{"compound": "PdPtSTe", "space_group": "Pmm2", "method": "LDA", "remark": "doubtful", "density of electronic states g(E) within roughly 0.4 eV on either side of the Fermi level [states/eV per atom]": 0.254}
{"compound": "YScTa2O8", "space_group": "P2", "system": "neutral antisite Sc on the Ta sublattice (site 2 of 2), 24-atom supercell, referenced to the pure elements", "method": "PBEsol", "E_f [eV]": 4.17}
{"compound": "NiCu5(100) slab", "space_group": "C2/m", "system": "12.2 Å thick layer", "method": "EAM (force field)", "surface energy [J/m²]": 1.46}
{"compound": "Co2NiSi6(100) slab", "space_group": "Immm", "system": "3.8 Å thick layer", "method": "PBE", "mean nearest-neighbour distance [Å]": 2.298, "height difference between the highest and lowest nuclei in the film [Å]": 2.147, "minimum distance between any two atoms [Å]": 2.286}